First-principles data

Zn₄GeSb₃ (Pm3̄m, No. 221), in the Au₄GeSb₃ lattice by DFT (PBEsol) => density of states within about 0.2 eV of the Fermi level 0.477 states/eV per atom
Ru₃Pt (Imm2, No. 44), +1.5% [100]/[010] shear strain by HSE06 hybrid DFT => density of states within about 0.2 eV of the Fermi level 0.784 states/eV per atom, mean Fermi velocity 5.038 10⁵ m/s, energy relative to the unstrained cell 1.159 meV/atom, shear stress 1.807 GPa
GeZr₂C₂Sn (I4̄m2, No. 119) by HSE06 hybrid DFT => density of states within about 0.2 eV of the Fermi level 0.317 states/eV per atom
Hf2ZrTi3Sn3 (Amm2) by DFT (PBEsol) => density of states within about 0.2 eV of the Fermi level 0.588 states/eV per atom, shear modulus (Hill average) 56.75 GPa, Young's modulus (Hill average) 147.7 GPa, Poisson's ratio (Hill average) 0.301, longitudinal speed of sound in a polycrystal 4.781 km/s, transverse speed of sound in a polycrystal 2.550 km/s